Relaxed structures from a DFT study of gaseous TaF4(NiPr2); name: (diisopropylamido)tetrafluorotantalum

They can include metastable forms and fragments. An ion may have rearranged or come apart. Learned potentials proposed many of the starting structures.

The neutral form of TaF4(NiPr2) (6 C, 4 F, 14 H, 1 N and 1 Ta atoms, singlet), relaxed in ωB97X-D3(BJ):
26
pbc="F F F"
Ta 0.469 -0.428 2.196
F -0.876 -1.506 2.96
F 2.11 0.389 2.639
F 1.415 -2.053 1.964
F -0.359 1.034 3.081
C -1.456 -1.853 -0.21
C -0.359 -0.913 -0.709
C 0.825 -1.686 -1.291
N 0.075 -0.003 0.372
C 0.219 1.445 0.067
C -1.148 2.092 -0.154
C 1.198 1.698 -1.077
H -1.832 -2.472 -1.039
H -1.073 -2.536 0.565
H -2.298 -1.287 0.215
H -0.792 -0.277 -1.498
H 1.277 -2.332 -0.523
H 1.602 -1.008 -1.669
H 0.489 -2.324 -2.124
H 0.655 1.909 0.969
H -1.651 1.676 -1.041
H -1.035 3.176 -0.311
H -1.793 1.935 0.723
H 2.177 1.246 -0.864
H 0.822 1.294 -2.03
H 1.34 2.782 -1.209

The cation of TaF4(NiPr2) (6 C, 4 F, 14 H, 1 N and 1 Ta atoms, charge +1, doublet), relaxed in ωB97X-D3(BJ):
26
pbc="F F F"
Ta -0.235 2.094 0.534
F 0.089 1.356 2.217
F -1.808 2.904 0.973
F 1.116 3.317 0.607
F -0.486 2.19 -1.313
C 2.339 0.551 -0.357
C 1.217 -0.442 -0.649
C 0.962 -0.612 -2.161
N -0.001 0.012 0.002
C -1.068 -0.931 0.295
C -2.375 -0.164 0.475
C -0.7 -1.763 1.54
H 3.294 0.171 -0.747
H 2.171 1.515 -0.869
H 2.478 0.71 0.726
H 1.458 -1.431 -0.222
H 1.888 -0.987 -2.622
H 0.164 -1.34 -2.361
H 0.7 0.348 -2.626
H -1.138 -1.611 -0.571
H -3.217 -0.863 0.582
H -2.368 0.436 1.403
H -2.603 0.474 -0.395
H -1.51 -2.485 1.719
H -0.596 -1.121 2.425
H 0.231 -2.328 1.393

The anion of TaF4(NiPr2) (6 C, 4 F, 14 H, 1 N and 1 Ta atoms, charge -1, doublet), relaxed in ωB97X-D3(BJ):
26
pbc="F F F"
Ta 0.688 -0.62 2.226
F -0.866 -0.809 3.352
F 2.606 -0.808 2.28
F 0.604 -2.605 1.958
F 0.878 1.283 2.851
C -1.441 -1.699 -0.35
C -0.213 -0.843 -0.681
C 0.983 -1.71 -1.091
N 0.13 0.066 0.428
C 0.029 1.493 0.089
C -1.404 1.916 -0.265
C 1.027 1.911 -1
H -1.726 -2.334 -1.208
H -1.226 -2.354 0.509
H -2.296 -1.056 -0.089
H -0.479 -0.228 -1.559
H 1.279 -2.368 -0.26
H 1.844 -1.075 -1.353
H 0.735 -2.342 -1.963
H 0.306 2.032 1.003
H -1.768 1.433 -1.188
H -1.463 3.008 -0.417
H -2.088 1.644 0.555
H 2.05 1.639 -0.694
H 0.819 1.424 -1.968
H 0.993 3.003 -1.164

The neutral form of TaF3(NiPr2) (6 C, 3 F, 14 H, 1 N and 1 Ta atoms, doublet), relaxed in ωB97X-D3(BJ):
25
pbc="F F F"
Ta -2.16 0.769 0.422
F -3.114 -0.308 -0.823
F -1.795 2.607 0.748
F -3.323 0.508 1.89
C 0.102 -2.148 0.937
C 0.616 -0.713 0.816
C 0.946 -0.108 2.181
N -0.37 0.119 0.13
C -0.076 0.698 -1.184
C 1.05 1.729 -1.129
C 0.113 -0.365 -2.265
H -0.825 -2.169 1.534
H -0.123 -2.569 -0.054
H 0.842 -2.795 1.435
H 1.537 -0.721 0.209
H 0.038 -0.066 2.807
H 1.331 0.917 2.071
H 1.697 -0.712 2.713
H -1.001 1.274 -1.482
H 2.001 1.243 -0.856
H 0.825 2.502 -0.38
H 1.19 2.214 -2.108
H -0.758 -1.035 -2.302
H 0.245 0.098 -3.255
H 1.011 -0.969 -2.054

The cation of TaF3(NiPr2) (6 C, 3 F, 14 H, 1 N and 1 Ta atoms, charge +1, singlet), relaxed in ωB97X-D3(BJ):
25
pbc="F F F"
Ta -1.781 0.597 1.323
F -2.557 -0.963 1.927
F -2.946 1.599 0.331
F -1.102 1.55 2.748
C 1.857 0.01 1.358
C 0.518 -0.68 1.124
C 0.613 -2.122 0.638
N -0.355 0.134 0.221
C 0.034 0.386 -1.193
C -0.998 -0.244 -2.124
C 0.206 1.886 -1.41
H 2.436 0.062 0.424
H 1.719 1.03 1.747
H 2.449 -0.562 2.087
H -0.003 -0.712 2.118
H 1.131 -2.17 -0.332
H -0.383 -2.576 0.531
H 1.193 -2.72 1.356
H 1.003 -0.115 -1.333
H -1.983 0.238 -2.006
H -1.104 -1.322 -1.932
H -0.691 -0.111 -3.171
H 0.949 2.308 -0.717
H 0.547 2.081 -2.437
H -0.751 2.418 -1.276

The anion of TaF3(NiPr2) (6 C, 3 F, 14 H, 1 N and 1 Ta atoms, charge -1, singlet), relaxed in ωB97X-D3(BJ):
25
pbc="F F F"
Ta -2.397 -0.863 -0.37
F -2.292 -1.614 1.395
F -2.547 -0.164 -2.156
F -4.198 -1.574 -0.531
C 0.783 -1.818 1.115
C 0.44 -0.335 0.925
C -0.045 0.308 2.232
N -0.497 -0.114 -0.191
C 0.074 0.742 -1.243
C 0.415 2.155 -0.748
C 1.268 0.088 -1.954
H -0.111 -2.392 1.396
H 1.176 -2.238 0.176
H 1.546 -1.943 1.905
H 1.392 0.164 0.675
H -0.981 -0.159 2.567
H -0.234 1.382 2.081
H 0.713 0.194 3.028
H -0.709 0.862 -2.002
H 1.228 2.156 -0.002
H -0.474 2.612 -0.286
H 0.739 2.792 -1.59
H 0.969 -0.895 -2.35
H 1.613 0.715 -2.795
H 2.127 -0.062 -1.278
